Calculations on EtCpH adsorbed on hydroxylated α-Al2O3(0001), with 15.3 bridging OH per nm² (coverage 0.73 per nm², intact) with rev-vdW-DF2//r2SCAN+rVV10 (remark: not checked against measurements) yield an adsorption energy (negative if bound) of -0.66 eV. With PBEsol, we obtain for a 5-atom Cu cluster on Ti(0001) (lowest heaped or upright form) (remark: the program warned about an electronic state; the slab's magnetism may be an artefact) a r_min(Cu-Cu) within the cluster of 2.42 Å, a shortest adsorbate–Ti(surface) distance of 2.44 Å, a Hirshfeld-partitioned net spin moment on the supported cluster of 0.0 Bohr magnetons and a cluster adhesion energy referenced to the unrelaxed gas-phase cluster in its supported shape (positive means bound) of 10.34 eV. Calculations on the gas-phase reaction Cr(C6H6)2 → Cr(C6H6) + C6H6 with a collision-limit estimate on ωB97M(2)//PBE0-D3(BJ) (remark: not checked against measurements; far from the other functionals) yield a log10 of an upper bound on the high-pressure rate constant in s⁻¹ at 200 °C of -22.5, a log10 of an upper bound on the high-pressure rate constant in s⁻¹ at 300 °C of -14.8 and a log10 of an upper bound on the high-pressure rate constant in s⁻¹ at 400 °C of -9.4. Calculations on Ga_N in hexagonal GaN (M_tot = 2 μ_B at q = +2, M_tot = 3 μ_B at q = +1) with DD-r2SCAN + one-dimensional multiphonon theory with HSE06 coupling (remark: the carrier changes its orbital on the way; from an extrapolated curve; such values missed their lab check badly, and real capture can be far faster) yield a hole-capture cross section of the +1 charge state at 300 K, direct multiphonon process of 2.2e-21 cm².